substitutional Ti on a Si site at the C54 TiSi$_{2}$(001)/N-terminated TiN(111) coincidence interface, one antisite atom in 1.38 nm², cells matched 7:19 at the surfaces, in-plane twist 4.2°, TiN strains -3.1% and -3.6%, abc setting ordered shortest to longest by PBEsol (remark: the same calculation in r2SCAN missed its lab check; an idealized interface, with no sites tried inside the TiN; the fracture surfaces are metastable; the conductor would break within itself first) -> Rice–Wang cohesion change ΔW$_{sep}$ per antisite atom on the TiSi$_{2}$ fracture surface (negative means embrittling, positive means strengthening) 1.71 eV